Relaxed structures from a DFT study of SiMe3Cl adsorbed on bare diamond(100), with symmetric dimers (2×1)

They can include metastable forms and reference structures, such as a clean host or a free molecule. Learned potentials proposed many of the starting structures, and made any amorphous part.

A slab (C131ClH25Si), relaxed in r2SCAN+rVV10 with the first 64 atoms held:
158
Lattice="10.0616 0 0 0 10.0616 0 0 0 28" pbc="T T F"
H 0.001 0.067 5
H 2.516 0.067 5
H 5.032 0.066 5
H 7.547 0.067 5
H 0.001 2.549 5.038
H 2.516 2.549 5.038
H 5.032 2.549 5.038
H 7.547 2.549 5.038
H 0 5.096 5.001
H 2.516 5.096 5.001
H 5.031 5.096 5.001
H 7.546 5.096 5.001
H 0 7.579 5.038
H 2.516 7.579 5.038
H 5.031 7.579 5.038
H 7.546 7.579 5.038
C 0.001 0.481 6.013
C 2.516 0.481 6.013
C 5.032 0.481 6.013
C 7.547 0.481 6.013
C 0.001 2.103 6.038
C 2.516 2.103 6.038
C 5.032 2.103 6.038
C 7.547 2.103 6.038
C 0.001 5.511 6.014
C 2.516 5.511 6.014
C 5.031 5.511 6.014
C 7.547 5.511 6.014
C 0 7.133 6.038
C 2.516 7.133 6.038
C 5.031 7.133 6.038
C 7.547 7.133 6.038
C 1.258 0.115 6.818
C 3.774 0.115 6.818
C 6.289 0.115 6.818
C 8.805 0.115 6.818
C 1.258 5.146 6.818
C 3.774 5.146 6.818
C 6.289 5.146 6.818
C 8.804 5.146 6.818
C 1.258 2.451 6.853
C 3.774 2.451 6.853
C 6.289 2.451 6.853
C 8.805 2.451 6.853
C 1.258 7.481 6.852
C 3.774 7.481 6.853
C 6.289 7.481 6.853
C 8.804 7.481 6.853
C 1.258 3.819 7.641
C 3.774 3.819 7.641
C 6.289 3.819 7.641
C 8.804 3.819 7.641
C 1.258 8.85 7.641
C 3.774 8.85 7.641
C 6.289 8.85 7.641
C 8.804 8.85 7.641
C 1.258 1.255 7.83
C 3.774 1.255 7.829
C 6.289 1.255 7.83
C 8.805 1.255 7.829
C 1.258 6.286 7.829
C 3.774 6.286 7.83
C 6.289 6.286 7.83
C 8.804 6.286 7.83
C 0.001 3.821 8.565
C 2.516 3.821 8.565
C 5.031 3.821 8.565
C 7.547 3.821 8.565
C 0 8.851 8.565
C 2.516 8.852 8.565
C 5.031 8.851 8.566
C 7.547 8.852 8.566
C 0.001 1.257 8.681
C 2.516 1.257 8.681
C 5.031 1.258 8.682
C 7.547 1.257 8.681
C 0.001 6.288 8.681
C 2.516 6.288 8.681
C 5.031 6.288 8.681
C 7.547 6.288 8.681
C 0.001 2.565 9.438
C 2.516 2.564 9.438
C 5.031 2.565 9.438
C 7.547 2.564 9.438
C 0.001 7.595 9.438
C 2.516 7.596 9.438
C 5.031 7.595 9.438
C 7.547 7.596 9.438
C 0.001 0.014 9.601
C 2.516 0.014 9.602
C 5.031 0.014 9.602
C 7.546 0.014 9.601
C 0.001 5.045 9.6
C 2.516 5.045 9.6
C 5.031 5.045 9.6
C 7.546 5.045 9.6
C 1.258 2.566 10.275
C 3.773 2.568 10.275
C 6.289 2.569 10.274
C 8.805 2.567 10.274
C 1.258 7.597 10.275
C 3.773 7.596 10.275
C 6.289 7.595 10.275
C 8.804 7.596 10.275
C 1.258 0.014 10.544
C 3.774 0.014 10.545
C 6.289 0.014 10.545
C 8.804 0.014 10.544
C 1.258 5.045 10.543
C 3.773 5.045 10.543
C 6.289 5.045 10.542
C 8.805 5.045 10.542
C 1.259 1.378 11.329
C 3.774 1.378 11.33
C 6.288 1.378 11.329
C 8.804 1.378 11.327
C 6.288 3.709 11.35
C 1.258 6.408 11.328
C 3.774 6.407 11.328
C 6.289 6.408 11.326
C 8.804 6.408 11.327
C 1.258 3.709 11.353
C 3.774 3.709 11.353
C 8.805 3.709 11.351
C 1.259 8.738 11.354
C 3.774 8.738 11.355
C 6.289 8.738 11.355
C 8.804 8.738 11.354
C 0 1.851 12.01
C 2.516 1.851 12.012
C 5.032 1.857 12.003
C 7.546 1.852 12.007
C 0 3.226 12.025
C 2.516 3.226 12.025
C 5.031 3.23 12.032
C 7.547 3.227 12.025
C 0.001 6.878 12.011
C 2.516 6.879 12.01
C 5.031 6.875 12.015
C 7.546 6.876 12.013
C 5.032 8.249 12.02
C 0.001 8.252 12.023
C 2.516 8.254 12.027
C 7.546 8.251 12.023
H 9.13 0.375 14.043
Cl 5.794 0.036 14.639
H 8.867 8.852 14.787
H 7.605 2.841 15.027
C 8.957 9.921 14.991
H 9.842 0.014 15.616
Si 7.44 0.518 15.837
C 7.485 2.367 16.003
H 6.566 2.746 16.454
H 8.325 2.671 16.633
H 7.082 8.659 17.346
C 7.154 9.741 17.472
H 6.231 0.029 17.936
H 7.979 9.948 18.158

A slab (C131ClH25Si), relaxed in r2SCAN+rVV10 with the first 64 atoms held:
158
Lattice="10.0616 0 0 0 10.0616 0 0 0 28" pbc="T T F"
H 0.001 0.067 5
H 2.516 0.067 5
H 5.032 0.066 5
H 7.547 0.067 5
H 0.001 2.549 5.038
H 2.516 2.549 5.038
H 5.032 2.549 5.038
H 7.547 2.549 5.038
H 0 5.096 5.001
H 2.516 5.096 5.001
H 5.031 5.096 5.001
H 7.546 5.096 5.001
H 0 7.579 5.038
H 2.516 7.579 5.038
H 5.031 7.579 5.038
H 7.546 7.579 5.038
C 0.001 0.481 6.013
C 2.516 0.481 6.013
C 5.032 0.481 6.013
C 7.547 0.481 6.013
C 0.001 2.103 6.038
C 2.516 2.103 6.038
C 5.032 2.103 6.038
C 7.547 2.103 6.038
C 0.001 5.511 6.014
C 2.516 5.511 6.014
C 5.031 5.511 6.014
C 7.547 5.511 6.014
C 0 7.133 6.038
C 2.516 7.133 6.038
C 5.031 7.133 6.038
C 7.547 7.133 6.038
C 1.258 0.115 6.818
C 3.774 0.115 6.818
C 6.289 0.115 6.818
C 8.805 0.115 6.818
C 1.258 5.146 6.818
C 3.774 5.146 6.818
C 6.289 5.146 6.818
C 8.804 5.146 6.818
C 1.258 2.451 6.853
C 3.774 2.451 6.853
C 6.289 2.451 6.853
C 8.805 2.451 6.853
C 1.258 7.481 6.852
C 3.774 7.481 6.853
C 6.289 7.481 6.853
C 8.804 7.481 6.853
C 1.258 3.819 7.641
C 3.774 3.819 7.641
C 6.289 3.819 7.641
C 8.804 3.819 7.641
C 1.258 8.85 7.641
C 3.774 8.85 7.641
C 6.289 8.85 7.641
C 8.804 8.85 7.641
C 1.258 1.255 7.83
C 3.774 1.255 7.829
C 6.289 1.255 7.83
C 8.805 1.255 7.829
C 1.258 6.286 7.829
C 3.774 6.286 7.83
C 6.289 6.286 7.83
C 8.804 6.286 7.83
C 0 3.821 8.565
C 2.516 3.821 8.565
C 5.031 3.821 8.565
C 7.546 3.821 8.565
C 0 8.851 8.566
C 2.516 8.852 8.566
C 5.031 8.852 8.565
C 7.547 8.852 8.565
C 0.001 1.258 8.682
C 2.516 1.257 8.681
C 5.031 1.258 8.681
C 7.547 1.258 8.681
C 0.001 6.288 8.681
C 2.516 6.288 8.681
C 5.031 6.288 8.681
C 7.546 6.288 8.681
C 0.001 2.565 9.438
C 2.516 2.564 9.438
C 5.031 2.564 9.438
C 7.547 2.564 9.438
C 0.001 7.595 9.438
C 2.516 7.596 9.438
C 5.031 7.595 9.438
C 7.547 7.596 9.438
C 0 0.014 9.602
C 2.516 0.014 9.601
C 5.031 0.014 9.601
C 7.547 0.014 9.601
C 0.001 5.045 9.6
C 2.516 5.045 9.601
C 5.031 5.045 9.6
C 7.547 5.045 9.6
C 1.259 2.568 10.275
C 3.773 2.567 10.275
C 6.289 2.568 10.275
C 8.804 2.568 10.275
C 1.258 7.596 10.275
C 3.773 7.597 10.275
C 6.289 7.596 10.273
C 8.804 7.595 10.274
C 1.258 0.014 10.545
C 3.773 0.014 10.544
C 6.289 0.014 10.544
C 8.805 0.014 10.545
C 1.259 5.045 10.543
C 3.773 5.045 10.543
C 6.289 5.044 10.542
C 8.804 5.045 10.542
C 1.258 1.378 11.33
C 3.773 1.378 11.329
C 6.29 1.378 11.33
C 8.805 1.378 11.33
C 1.258 6.408 11.328
C 3.773 6.407 11.328
C 6.289 6.407 11.326
C 8.805 6.408 11.325
C 1.258 3.709 11.353
C 3.773 3.709 11.353
C 6.289 3.708 11.352
C 8.805 3.708 11.351
C 1.258 8.738 11.355
C 3.773 8.739 11.354
C 6.29 8.738 11.352
C 8.805 8.738 11.354
C 0 1.855 12.006
C 2.515 1.851 12.012
C 5.031 1.852 12.008
C 7.548 1.854 12.008
C 0 3.229 12.03
C 2.516 3.226 12.025
C 5.031 3.227 12.026
C 7.547 3.228 12.029
C 0 6.875 12.017
C 2.516 6.879 12.01
C 5.032 6.879 12.009
C 7.547 6.877 12.009
C -0.001 8.248 12.02
C 2.515 8.254 12.027
C 5.032 8.254 12.025
C 7.548 8.252 12.021
H 5.865 9.747 14.036
Cl 9.179 0.048 14.655
H 6.078 1.237 14.857
C 6.015 0.158 15.009
H 7.416 7.259 14.959
H 5.128 10.011 15.614
Si 7.541 9.56 15.838
C 7.53 7.706 15.948
H 8.457 7.331 16.386
H 6.698 7.369 16.572
H 7.858 1.375 17.413
C 7.806 0.288 17.5
H 8.733 10.002 17.958
H 6.981 0.041 18.174

A slab (C131ClH25Si), relaxed in r2SCAN+rVV10 with the first 64 atoms held:
158
Lattice="10.0616 0 0 0 10.0616 0 0 0 28" pbc="T T F"
H 0.001 0.067 5
H 2.516 0.067 5
H 5.032 0.066 5
H 7.547 0.067 5
H 0.001 2.549 5.038
H 2.516 2.549 5.038
H 5.032 2.549 5.038
H 7.547 2.549 5.038
H 0 5.096 5.001
H 2.516 5.096 5.001
H 5.031 5.096 5.001
H 7.546 5.096 5.001
H 0 7.579 5.038
H 2.516 7.579 5.038
H 5.031 7.579 5.038
H 7.546 7.579 5.038
C 0.001 0.481 6.013
C 2.516 0.481 6.013
C 5.032 0.481 6.013
C 7.547 0.481 6.013
C 0.001 2.103 6.038
C 2.516 2.103 6.038
C 5.032 2.103 6.038
C 7.547 2.103 6.038
C 0.001 5.511 6.014
C 2.516 5.511 6.014
C 5.031 5.511 6.014
C 7.547 5.511 6.014
C 0 7.133 6.038
C 2.516 7.133 6.038
C 5.031 7.133 6.038
C 7.547 7.133 6.038
C 1.258 0.115 6.818
C 3.774 0.115 6.818
C 6.289 0.115 6.818
C 8.805 0.115 6.818
C 1.258 5.146 6.818
C 3.774 5.146 6.818
C 6.289 5.146 6.818
C 8.804 5.146 6.818
C 1.258 2.451 6.853
C 3.774 2.451 6.853
C 6.289 2.451 6.853
C 8.805 2.451 6.853
C 1.258 7.481 6.852
C 3.774 7.481 6.853
C 6.289 7.481 6.853
C 8.804 7.481 6.853
C 1.258 3.819 7.641
C 3.774 3.819 7.641
C 6.289 3.819 7.641
C 8.804 3.819 7.641
C 1.258 8.85 7.641
C 3.774 8.85 7.641
C 6.289 8.85 7.641
C 8.804 8.85 7.641
C 1.258 1.255 7.83
C 3.774 1.255 7.829
C 6.289 1.255 7.83
C 8.805 1.255 7.829
C 1.258 6.286 7.829
C 3.774 6.286 7.83
C 6.289 6.286 7.83
C 8.804 6.286 7.83
C 0.001 3.821 8.565
C 2.516 3.821 8.565
C 5.031 3.821 8.565
C 7.547 3.821 8.565
C 0 8.851 8.566
C 2.516 8.852 8.565
C 5.031 8.851 8.566
C 7.547 8.852 8.566
C 0.001 1.258 8.682
C 2.516 1.257 8.681
C 5.031 1.257 8.681
C 7.547 1.257 8.681
C 0.001 6.288 8.681
C 2.516 6.288 8.681
C 5.031 6.288 8.681
C 7.546 6.288 8.681
C 0.001 2.565 9.438
C 2.516 2.564 9.438
C 5.031 2.565 9.438
C 7.547 2.564 9.438
C 0.001 7.595 9.438
C 2.516 7.596 9.438
C 5.031 7.596 9.438
C 7.547 7.596 9.438
C 0.001 0.014 9.602
C 2.516 0.014 9.602
C 5.031 0.014 9.601
C 7.547 0.014 9.601
C 0.001 5.045 9.6
C 2.516 5.045 9.601
C 5.031 5.045 9.601
C 7.547 5.045 9.6
C 1.259 2.568 10.275
C 3.774 2.567 10.275
C 6.289 2.567 10.273
C 8.804 2.569 10.274
C 1.259 7.596 10.275
C 3.773 7.597 10.275
C 6.289 7.596 10.275
C 8.804 7.595 10.275
C 1.258 0.014 10.545
C 3.773 0.014 10.545
C 6.29 0.014 10.544
C 8.805 0.013 10.545
C 1.259 5.045 10.543
C 3.774 5.045 10.543
C 6.289 5.045 10.542
C 8.804 5.045 10.542
C 1.258 1.378 11.33
C 3.773 1.378 11.329
C 6.29 1.378 11.327
C 8.805 1.378 11.329
C 1.258 6.408 11.328
C 3.773 6.408 11.328
C 6.289 6.408 11.327
C 8.805 6.408 11.326
C 1.258 3.709 11.353
C 3.773 3.709 11.353
C 6.289 3.709 11.351
C 8.805 3.709 11.35
C 1.258 8.738 11.355
C 3.773 8.739 11.354
C 6.29 8.739 11.355
C 8.805 8.738 11.355
C 0 1.857 12.004
C 2.515 1.851 12.012
C 5.032 1.851 12.009
C 7.548 1.852 12.007
C 0 3.23 12.032
C 2.516 3.226 12.025
C 5.032 3.226 12.025
C 7.547 3.227 12.024
C 0.001 6.875 12.015
C 2.516 6.879 12.01
C 5.031 6.878 12.011
C 7.547 6.877 12.013
C 0 8.248 12.02
C 2.515 8.254 12.027
C 5.031 8.253 12.024
C 7.548 8.251 12.024
H 6.057 0.402 14.034
Cl 9.365 10.048 14.643
H 6.248 8.892 14.823
H 7.644 2.847 14.999
C 6.199 9.969 14.997
H 5.315 0.116 15.607
Si 7.735 0.53 15.837
C 7.75 2.381 15.981
H 8.682 2.735 16.426
H 6.922 2.721 16.609
H 8.033 8.679 17.37
C 7.993 9.764 17.482
H 8.925 0.03 17.945
H 7.172 10.005 18.162

A slab (C131ClH25Si), relaxed in r2SCAN+rVV10 with the first 64 atoms held:
158
Lattice="10.0616 0 0 0 10.0616 0 0 0 28" pbc="T T F"
H 0.001 0.067 5
H 2.516 0.067 5
H 5.032 0.066 5
H 7.547 0.067 5
H 0.001 2.549 5.038
H 2.516 2.549 5.038
H 5.032 2.549 5.038
H 7.547 2.549 5.038
H 0 5.096 5.001
H 2.516 5.096 5.001
H 5.031 5.096 5.001
H 7.546 5.096 5.001
H 0 7.579 5.038
H 2.516 7.579 5.038
H 5.031 7.579 5.038
H 7.546 7.579 5.038
C 0.001 0.481 6.013
C 2.516 0.481 6.013
C 5.032 0.481 6.013
C 7.547 0.481 6.013
C 0.001 2.103 6.038
C 2.516 2.103 6.038
C 5.032 2.103 6.038
C 7.547 2.103 6.038
C 0.001 5.511 6.014
C 2.516 5.511 6.014
C 5.031 5.511 6.014
C 7.547 5.511 6.014
C 0 7.133 6.038
C 2.516 7.133 6.038
C 5.031 7.133 6.038
C 7.547 7.133 6.038
C 1.258 0.115 6.818
C 3.774 0.115 6.818
C 6.289 0.115 6.818
C 8.805 0.115 6.818
C 1.258 5.146 6.818
C 3.774 5.146 6.818
C 6.289 5.146 6.818
C 8.804 5.146 6.818
C 1.258 2.451 6.853
C 3.774 2.451 6.853
C 6.289 2.451 6.853
C 8.805 2.451 6.853
C 1.258 7.481 6.852
C 3.774 7.481 6.853
C 6.289 7.481 6.853
C 8.804 7.481 6.853
C 1.258 3.819 7.641
C 3.774 3.819 7.641
C 6.289 3.819 7.641
C 8.804 3.819 7.641
C 1.258 8.85 7.641
C 3.774 8.85 7.641
C 6.289 8.85 7.641
C 8.804 8.85 7.641
C 1.258 1.255 7.83
C 3.774 1.255 7.829
C 6.289 1.255 7.83
C 8.805 1.255 7.829
C 1.258 6.286 7.829
C 3.774 6.286 7.83
C 6.289 6.286 7.83
C 8.804 6.286 7.83
C 0.001 3.821 8.562
C 2.516 3.821 8.563
C 5.03 3.821 8.562
C 7.546 3.82 8.56
C 5.035 8.849 8.572
C 10.058 8.849 8.572
C 2.516 8.851 8.564
C 7.547 8.85 8.567
C 0.001 1.257 8.681
C 2.516 1.257 8.68
C 5.031 1.256 8.68
C 7.547 1.256 8.679
C 2.516 6.288 8.68
C 5.035 6.292 8.686
C 7.546 6.291 8.681
C 10.059 6.291 8.685
C 0.002 2.566 9.433
C 2.516 2.564 9.435
C 5.029 2.565 9.433
C 7.546 2.563 9.43
C 2.516 7.596 9.436
C 7.547 7.596 9.445
C 5.044 7.596 9.457
C 10.049 7.594 9.457
C 2.516 0.013 9.6
C 5.033 0.011 9.602
C 7.547 0.013 9.599
C 10.061 0.011 9.602
C 0 5.045 9.595
C 2.515 5.045 9.597
C 5.032 5.045 9.595
C 7.547 5.043 9.59
C 1.259 2.571 10.271
C 3.772 2.568 10.27
C 6.288 2.567 10.264
C 8.805 2.57 10.264
C 1.257 7.595 10.275
C 3.775 7.596 10.274
C 6.322 7.597 10.31
C 8.772 7.594 10.311
C 1.257 0.013 10.543
C 3.774 0.013 10.543
C 6.292 0.011 10.543
C 8.803 0.011 10.543
C 1.258 5.044 10.539
C 3.773 5.045 10.538
C 6.29 5.045 10.527
C 8.803 5.045 10.528
C 1.258 1.379 11.326
C 3.772 1.379 11.325
C 6.29 1.379 11.314
C 8.805 1.38 11.313
C 1.257 3.711 11.348
C 3.773 3.711 11.348
C 6.288 3.708 11.334
C 8.805 3.708 11.333
C 1.256 6.405 11.323
C 3.775 6.405 11.322
C 6.308 6.41 11.313
C 8.785 6.407 11.316
C 1.257 8.737 11.353
C 3.774 8.737 11.352
C 6.312 8.737 11.373
C 8.785 8.734 11.37
C 2.515 1.852 12.011
C 5.032 1.857 11.995
C 7.548 1.851 11.993
C 10.059 1.866 11.983
C 2.515 3.228 12.02
C 5.033 3.231 12.018
C 7.547 3.222 12.002
C 10.059 3.238 12.031
C 2.516 6.876 12.008
C 5.039 6.872 11.995
C 10.055 6.869 12.003
C 5.037 8.249 12.01
C 10.058 8.245 12.008
C 2.516 8.251 12.027
C 7.545 6.713 12.169
C 7.552 8.373 12.243
H 7.465 4.875 13.29
C 7.524 5.948 13.476
H 5.638 0.657 13.741
H 8.429 6.117 14.052
H 6.649 6.211 14.068
Si 7.552 9.089 14.07
Cl 9.192 0.306 14.258
C 5.986 10 14.482
H 5.183 9.278 14.653
H 6.152 0.483 15.415
H 8.832 7.516 15.555
C 7.873 8.03 15.579
H 7.084 7.318 15.815
H 7.918 8.762 16.391
